Computed values

bare, unpassivated (110) NiAl, C atom (bonded to 2 H, C and Al, and to Al of the surface) of intact adsorbed AlEt3, adsorbed at an areal density of 1.08/nm² | PBEsol ΔSCF on r²SCAN+rVV10 geometries (remark: not checked against measurements) | core-level C 1s binding-energy shift (relative to C bonded to 2 H, C and Al in gaseous AlEt3, after adding the adsorbate-free surface's work function): -1.00 eV
(111) surface of iridium with 25% of its fcc hollows occupied by oxygen in a 2×2 superstructure, C atom (bonded to 3 H and C; one of 2 alike) of intact adsorbed acetylacetone (enol), adsorbed at an areal density of 0.98/nm² | RPBE ΔSCF on r²SCAN+rVV10 geometries (remark: not checked against measurements; a bond of the surface opens) | core-level C 1s binding-energy shift (relative to C bonded to 3 H and C in gaseous Hacac, 1.49 Å from its heavy neighbour, after adding the adsorbate-free surface's work function): -1.40 eV
hydroxylated α-cristobalite SiO2(101) (single silanols, 4.9 OH/nm²), C atom (in C7H11NZr; bonded to 3 H and N; one of 2 alike) of the adsorbed product of the step O-Zr(C5H5)(NMe2)2* + H → O-Zr(C5H5)(NMe2)* + HNMe2 (earlier: ZrCp(NMe2)3 binds at O-H and loses NMe2 as HNMe2), adsorbed at an areal density of 0.61/nm² | HSE06 ΔSCF on r²SCAN+rVV10 geometries (remark: not checked against measurements; the product may have lower forms) | ΔEB(C 1s) vs. gas-phase CpZr[N(CH3)2]3 (C bonded to 3 H and N): -0.44 eV
clean (-111) face of ZrO2 in the monoclinic phase, C atom (bonded to H, 2 C and Hf; one of 5 alike) of intact adsorbed HfCp(NMe2)3, adsorbed at an areal density of 0.75/nm² | HSE06 ΔSCF on r²SCAN+rVV10 geometries (remark: not checked against measurements) | C 1s core-level shift (CLS) referenced to the C atom with H, 2 C and Hf neighbors in an isolated HfCp(NMe2)3 molecule: -0.47 eV
bare (100)-oriented silicon surface with asymmetric dimers in a primitive (2×2) pattern, C atom (bonded to O and 2 C, and to Si of the surface) of intact adsorbed hexafluoroacetylacetone (enol), adsorbed at an areal density of 0.85/nm² | PBEsol ΔSCF on r²SCAN+rVV10 geometries (remark: not checked against measurements) | change in carbon 1s binding energy from that of carbon bonded to O and 2 C in gaseous hexafluoroacetylacetone at heavy-atom distances of 1.31, 1.36 and 1.52 Å: -2.82 eV
(110) surface of molybdenum with a 2×1 superstructure of oxygen in threefold hollows at half-monolayer coverage, C atom (in C6H18N3Ti; bonded to 3 H and N; one of 6 alike) of the adsorbed product of the step Ti(NMe2)4 → Ti(NMe2)3* + NMe2*, adsorbed at an areal density of 0.89/nm² | PBEsol ΔSCF on r²SCAN+rVV10 geometries (remark: not checked against measurements; the product may have lower forms) | ΔEB(C 1s) vs. gas-phase Ti[N(CH3)2]4 (C bonded to 3 H and N) after adding Φ of the adsorbate-free surface to the Fermi-referenced EB: -0.38 eV
clean α-Al2O3(0001) slab, C atom (bonded to 3 H and C) of intact adsorbed Pt(MeCp)Me3, adsorbed at an areal density of 0.73/nm² | r²SCAN ΔSCF on r²SCAN+rVV10 geometries (remark: not checked against measurements) | core-level C 1s binding-energy shift (relative to C bonded to 3 H and C in gaseous Pt(MeCp)Me3): -0.67 eV | initial-state part of the C 1s shift (relative to C bonded to 3 H and C in gaseous Pt(MeCp)Me3): 0.22 eV | final-state (screening) part of the C 1s shift (relative to C bonded to 3 H and C in gaseous Pt(MeCp)Me3): -0.89 eV
amorphous InGaZnO4 surface at a coverage of 6.9 OH per nm², C atom (in C10H14InO4; bonded to O and 2 C; one of 4 alike) of the adsorbed product of the step O-H* + In(acac)3 → O-In(acac)2* + Hacac, adsorbed at an areal density of 0.86/nm² | r²SCAN ΔSCF on r²SCAN+rVV10 geometries (remark: not checked against measurements; one small patch, and a learned potential made the glass; the surface is metastable, as it has a lower form; the product may have lower forms; less sure, as electrons probably drifted into a level that the hole pulls down) | core-level C 1s binding-energy shift (relative to C bonded to O and 2 C in gaseous In(acac)3): -0.23 eV | final-state (screening) part of the C 1s shift (relative to C bonded to O and 2 C in gaseous In(acac)3): -0.74 eV
bare RuAl(110), C atom (bonded to 3 H and C; one of 2 alike) of intact adsorbed HNEt2, coverage 1.00 per nm² | r²SCAN ΔSCF on r²SCAN+rVV10 geometries (remark: not checked against measurements) | core-level C 1s binding-energy shift (relative to C bonded to 3 H and C in gaseous HNEt2, after adding the adsorbate-free surface's work function): -0.86 eV | initial-state part of the C 1s shift (relative to C bonded to 3 H and C in gaseous HNEt2, after adding the adsorbate-free surface's work function): 1.81 eV | final-state (screening) part of the C 1s shift (relative to C bonded to 3 H and C in gaseous HNEt2, after adding the adsorbate-free surface's work function): -2.67 eV
bare TiN(100), C atom (bonded to 3 H and N; one of 2 alike) of intact adsorbed SiMe3(NMe2), coverage 0.86 per nm² | RPBE ΔSCF on r²SCAN+rVV10 geometries (remark: not checked against measurements; the hole is probably overscreened in this small cell) | shift in carbon 1s binding energy, after adding the work function of the surface without adsorbate, from that of C bonded to 3 H and one N in N,N-dimethyltrimethylsilylamine vapour: -1.52 eV
pristine copper (111) substrate, C atom (bonded to F, and to 3 Cu of the surface) of intact adsorbed CF, adsorbed at an areal density of 1.14/nm² | r²SCAN ΔSCF on r²SCAN+rVV10 geometries (remark: not checked against measurements) | C 1s binding energy shift relative to C bonded to 4 H in gas-phase CH4, with the work function of the adsorbate-free surface added: -1.41 eV | C 1s BE shift due to initial-state effects, relative to C with bonds to 4 H in CH4 vapor, with the adsorbate-free surface's WF added: 4.36 eV | core-hole screening part of ΔEB(C 1s) relative to C coordinated by 4 H in CH4(g), with the adsorbate-free work function Φ added: -5.77 eV
pristine ruthenium (0001) substrate, C atom (in C12H10Mo; bonded to H and 2 C, and to Ru of the surface) of reacted Mo(C6H6)2 (split into C12H10Mo (on Ru) and 2 × H (on Ru)), adsorbed at an areal density of 0.99/nm² | RPBE ΔSCF on r²SCAN+rVV10 geometries (remark: not checked against measurements; other products may be lower) | core-level C 1s binding-energy shift (relative to C bonded to H, 2 C and Mo in gaseous Mo(C6H6)2, after adding the adsorbate-free surface's work function): -0.68 eV